Simulation summary

- Sr2GeS4 (P21/m, monoclinic): r²SCAN+rVV10 electron mass (along b) 0.64 m_e, electron mass (at 3° from c) 0.86 m_e, electron mass (at 3° from the normal to the bc plane) 3.1 m_e
- C2H9AgN2O2 (P21/c): r²SCAN+rVV10 electron mass (along b) 0.73 m_e, electron mass (at 3° from a) 0.80 m_e, electron mass (at 3° from the normal to the ab plane) 1.0 m_e
- K3Y2USe6 (C2/m, monoclinic): r²SCAN+rVV10 electron mass (along a) 0.42 m_e, electron mass (along b) 0.42 m_e, electron mass (normal to the ab plane) 0.71 m_e
- MgMoPoO6 (P21212, orthorhombic): r²SCAN+rVV10 electron mass (along a) 0.97 m_e, electron mass (along b) 1.3 m_e, electron mass (along c) 12 m_e
- Al2O3 (P21/c, monoclinic): r2SCAN meta-GGA electron mass (at 15° from the normal to the ab plane) 0.40 m_e, electron mass (across that direction) 0.41 m_e
- Ca2Mg2PuN4 (C2/m): r2SCAN meta-GGA electron mass (at 20° from [101]) 0.36 m_e, electron mass (along [10−1]) 0.96 m_e, electron mass (along b) 0.96 m_e
- CdICl2 (P-1): r²SCAN+rVV10 electron mass (at 3° from b) 0.23 m_e, electron mass (at 3° from a) 5.0 m_e, electron mass (normal to the ab plane) 19 m_e
- NaScGe2Cl8 (P-1): r²SCAN+rVV10 electron mass (at 2° from [110]) 0.85 m_e, electron mass (at 15° from [1−10]) 1.5 m_e, electron mass (at 14° from the normal to the ab plane) 9.4 m_e
- KTl2YCl6 (P21/c, monoclinic): r²SCAN+rVV10 electron mass (at 13° from c) 1.1 m_e, electron mass (along b) 1.4 m_e, electron mass (at 13° from the normal to the bc plane) 1.8 m_e
- CsAuUTe3 (Cmcm, orthorhombic): r²SCAN+rVV10 electron mass (along c) 1.4 m_e, electron mass (along a) 1.9 m_e
- Ca3Sc2NpN6 (C2/m, monoclinic): r2SCAN meta-GGA electron mass (at 2° from the normal to the ab plane) 1.6 m_e, electron mass (at 2° from a) 3.1 m_e, electron mass (along b) 4.8 m_e
- Ti(SO4)2 (R3): r2SCAN meta-GGA electron mass (in the ab plane) 28 m_e, electron mass (along c) 13 m_e
- CsKPbBr4 (I4mm, tetragonal): r²SCAN+rVV10 electron mass (in the ab plane) 0.25 m_e, electron mass (along c) 6.3 m_e
- Sr2GaAlS5 (Cmc21, orthorhombic): r2SCAN meta-GGA electron mass (along a) 0.19 m_e, electron mass (along c) 0.98 m_e, electron mass (along b) 2.7 m_e
- Ba2FeO4 (Pnma, orthorhombic): r²SCAN+U electron mass (along c) 7.5 m_e, electron mass (along b) 11 m_e, electron mass (along a) 21 m_e
- TlSrO2Br (P21/m): r²SCAN+rVV10 electron mass (at 6° from [101]) 0.52 m_e, electron mass (at 16° from [10−1]) 0.63 m_e, electron mass (along b) 0.64 m_e
- NaTaSb2O8 (Cmmm): r2SCAN meta-GGA electron mass (along a) 0.31 m_e, electron mass (along c) 0.35 m_e, electron mass (along b) 0.51 m_e
- Na3Gd2(BO3)3 (Amm2, orthorhombic): r2SCAN meta-GGA electron mass (along c) 1.4 m_e, electron mass (along a) 1.4 m_e, electron mass (along b) 1.8 m_e
- PdCrTiO6 (P42nm, tetragonal): r2SCAN meta-GGA electron mass (in the ab plane) 3.0 m_e, electron mass (along c) 3.8 m_e
- C18H10Cl2N4O4 (P-1): r²SCAN+rVV10 electron mass (at 4° from a) 1.2 m_e, electron mass (at 18° from [011]) 2.6 m_e, electron mass (at 14° from [01−1]) 9.2 m_e
- Fe2GeO5 (P-1, triclinic): r²SCAN+U electron mass (along a) 1.2 m_e
- SrCoAs2O7 (P21/c): r²SCAN+U electron mass (at 13° from the normal to the ab plane) 0.46 m_e, electron mass (at 13° from a) 0.52 m_e, electron mass (along b) 0.56 m_e
- Rb2K5Au3O2 (I4/mmm, tetragonal): r2SCAN meta-GGA electron mass (in the ab plane) 0.38 m_e, electron mass (along c) 13 m_e
- C22H32N2O11 (P1): r²SCAN+rVV10 electron mass (at 15° from [1−10]) 4.8 m_e, electron mass (at 23° from [110]) 7.0 m_e, electron mass (at 18° from the normal to the ab plane) 12 m_e